DFT results

## ordered Sn0.5Si0.5O2 [P312], biaxial ε∥ = +1.5%, (0001) plane
r²SCAN results
theoretical smallest direct gap: 2.711 eV

## rhombohedral double perovskite Ba2BiSbO6, biaxial ε∥ = -0.5%, (0001) plane
GW (G0W0 from HSE06) results
theoretical smallest direct gap: 4.575 eV
median energy of the optical transitions: 9.333 eV